With r2SCAN, we obtain for the carbon interstitial in diamond cubic Si (Fd$\bar{3}$m, cubic) (neutral) (remark: rough, as its electronic state depends on the k-points; rough, as an atom is too loosely held to be harmonic) a radial force constant of the shortest C–Si pair of 24.1 eV/Å², a radial C–Si force constant k$_r$ (2nd closest neighbouring Si atom) of 16.2 eV/Å² and a C–Si stretching force constant for the 3rd nearest Si atom of 15.0 eV/Å². Calculations on the gas-phase ligand exchange TiBr4 + Al(CH3)3 → Ti(CH3)Br3 + Al(CH3)2Br with transition-state theory with Eckart tunneling on ωB97M-V//ωB97X-D3(BJ) (remark: not checked against measurements; overstated, as the saddle lies below the reactants) yield a log₁₀[k$_∞$(100 °C)/(cm³ molec⁻¹ s⁻¹)] of -14.3, a log₁₀[k$_∞$(200 °C)/(cm³ molec⁻¹ s⁻¹)] of -14.4, a log₁₀[k$_∞$(300 °C)/(cm³ molec⁻¹ s⁻¹)] of -14.4 and a log₁₀[k$_∞$(400 °C)/(cm³ molec⁻¹ s⁻¹)] of -14.3. Calculations on a Si atom (bonded to 1 O at 1.57 Å and 3 N at 1.67 to 1.89 Å; 2.5 Å from the defect's centre; 0.4 Å into the amorphous Si3N4 from the interface) at an O vacancy (charge +2; 1.4 Å into the amorphous SiO2 from the interface) in a stack of SiO$_2$ film on Si$_3$N$_4$ with r2SCAN ΔSCF on HSE06 geometries (remark: atoms' shifts narrowly missed their lab check; one small model of the interface; the frozen core made Si's shifts 12% too large in test molecules) yield a change in the same atom's Si 2p binding energy on introducing the defect of 1.28 eV. With DD-PBE0, we obtain for interstitial H in amorphous Ga-Zn oxide (Ga:Zn = 1:2) (mean over sites) (remark: a learned potential made the glass; not checked against measurements; in r2SCAN it would probably ionise first at some sites) a lowest E$_m$ for one H jump from metal to metal, charge -1 of 0.82 eV. Calculations on the etch step *Ti + *NH2 + HF(g) → *Ti-F + NH3(g) (HF turning NH2 into NH3; once the site has reacted with 2 HF) on clean TiN(100) surface (1.16 nm² cell) with r2SCAN+rVV10 (remark: not checked against measurements; its electronic state is in doubt) yield a ΔE from separated reactants to adsorbed products, prior to desorption of -2.11 eV and a desorption energy of the volatile product of 1.47 eV. With TASK on r2SCAN+rVV10 geometries, we obtain for a shorted capacitor of tetragonal (P4mm) BaTiO3 (001) between SrO-ended SrRuO3(001) electrodes (17 cation planes thick, ending in TiO2, cubic perovskite SrRuO3 strained to fit the film, abrupt single-domain model, with Hf in place of all the outermost cations at its top interface, polarized away from the top interface) (remark: not checked against measurements) an out-of-plane electric field in the film (negative when opposite to the polarization) of -2.4 MV/cm. With B2GP-PLYP-D3(BJ)//ωB97X-D3(BJ), we obtain for the gas-phase dissociative ionization e⁻ + MoO(Me-amd) → Mo(Me-amd)⁺ + O + 2 e⁻ (Me-amd: N,N'-dimethylacetamidinato) (remark: not checked against measurements) a 0 K thermochemical threshold energy of 12.50 eV. Calculations on manganese at the silicon position in 4H-SiC (P6$_3$mc, hexagonal) (4H polytype, charge -2, spin 5/2, on the hexagonal site of Si, about C3v symmetry, nucleus: Si with 4 C at 1.82 to 1.90 Å, 3.08 Å from the atom with the most spin, mean of 3 alike) with r2SCAN on HSE06 geometries (remark: the isotropic part lacks core polarization) yield a Si-29 contact hyperfine constant of -5.54 MHz and an axial component b of the ²⁹Si hyperfine tensor (A∥ = a + 2b) of -0.45 MHz. With r2SCAN, we obtain for an In atom (bonded to 6 O; to 7 O without the defect; 2.66 Å from the defect) at an O vacancy (charge +2; the missing O was bonded to 2 In, 1 Ga and 1 Zn; nearest metals Zn at 2.1 Å, In at 2.4 Å, Ga at 2.5 Å, In at 2.7 Å and Zn at 3.3 Å) in amorphous oxide with a metal composition of In:Ga:Zn = 3:1:1 (remark: such values missed their lab check, which had only other elements; a learned potential made the glass; includes a lasting rearrangement of the glass) a C_Q(¹¹⁵In) of -376 MHz and a quadrupolar asymmetry parameter η$_Q$ of 0.39. Calculations on the surface reaction Al(C$_2$H$_5$)$_3$F_ads → Al(C$_2$H$_5$)$_2$F_ads + C$_2$H$_5$_ads at the Al/Rh-terminated (110) surface of RhAl with harmonic transition-state theory on RPBE//rev-vdW-DF2 yield a log10 of the site-normalized backward rate constant in s⁻¹ at unit coverages, 300 °C of 3.9. Calculations on boron at the aluminum position next to a nitrogen monovacancy in wurtzite AlN (in its lowest form at each charge) with r2SCAN (remark: not checked against measurements) yield a transition level ε(0/+) measured from the VBM of 3.96 eV, a ∂(ε(+1/0) − E$_{VBM}$)/∂P of -2 meV/GPa and a pressure coefficient of the (+1/0) transition level relative to the conduction band, as depth below the CBM of 44 meV/GPa. Calculations on the carbon interstitial in β-Ga$_2$O$_3$ (net spin 0 μB at charge +2 and 1 μB at charge +1) with HISS (remark: one charge is never the lowest (negative U); the host also self-traps holes; such values missed their lab check) yield a vertical optical emission energy, defect to valence band, charge +1 before capture of 2.83 eV. With scalar-relativistic r2SCAN, we obtain for a pair of neutral Si and Kr atoms in vacuum (lowest electronic state found, the interaction energy over the bare nuclei's repulsion) (remark: not checked against measurements) a screening function φ(0.5 Å) of 0.0720, a screening function φ(0.6 Å) of 0.0490, a screening function φ(0.7 Å) of 0.0341, a screening function φ(0.8 Å) of 0.0250, a screening function φ(0.9 Å) of 0.0190 and a screening function φ(1 Å) of 0.0146. With r2SCAN, we obtain for a near-interface Si dangling bond with two Si and one Ge back-bonds in the HfO$_2$/SiO$_2$/Si-strained Si$_{0.5}$Ge$_{0.5}$(001) stack (0.6 Å into the Si0.5Ge0.5 from interface 4, the lower (001) face of Si0.5Ge0.5 against SiO2, total charge 0, reaction: Si• + H2 → Si-H + H) (remark: one path at one site in one model; the released atom ends up bonded, not free; the products have a lower arrangement; the same calculation in HSE06 missed its lab check) an activation energy for the reverse reaction, E$_a$,r of 0.78 eV and a total-energy change from initial to final state of 0.22 eV. Calculations on tungsten at the zirconium position in rock-salt ZrN with r2SCAN (remark: not checked against measurements) yield a defect relaxation volume of -4.4 Å3, a biaxial strain coefficient of the formation energy, (001) plane, tensile strain positive of 113 meV/% and a strain derivative of the defect formation energy under uniaxial tension along [100] of 46 meV/%. Calculations on the copper interstitial in zinc-blende BP (charge +1, no free-carrier scattering, 1e20 defects/cm³) with HSE06 (partly with r2SCAN force constants) + T-matrix and Boltzmann transport (remark: the same calculation in r2SCAN missed its lab check on dopants that give free carriers) yield a lattice thermal conductivity reduction at 300 K of 63 % and a Δ(1/κ) at 300 K of 3.2 m K/kW.